Computed values

Crystal & Symmetry & Case & expt. & Theory & Result \\
\hline
ZrSiO4 & I-4m2 & - & ZrSiO4 (amorphous): band gap = 6.0 eV & DD-r2SCANH & calculated bandgap energy 8.92 eV \\
InCd2LiSe4 & I-42m & - & - & r²SCAN & ΔHf -0.91 eV per atom \\
GaAl3AsBi3 & P3m1 & - & - & PBEsol & ΔHf 0.05 eV per atom \\
K2GeH6 & Fm-3m & - & - & HSE06 & calculated minimum direct energy gap 2.399 eV \\
Mo3ZrCN3 & Amm2 & - & - & PBEsol & ΘD (elastic) 538.6 K \\
MgCdO2 & R-3m & +1.6% biaxial strain in the (0001) plane & - & PET-OMAD-S (machine-learned potential) & E_strain 4.509 meV atom⁻¹; mean in-plane stress σ∥ (positive = tensile) 3.877 GPa \\
IrRhPt10 & I4/mmm & - & - & optB86b-vdW & N(E) within ~0.4 eV of EF 1.497 states/eV per atom \\
SnPt6Sb & Fm-3m & - & - & mBEEF & ΔHf -0.28 eV per atom \\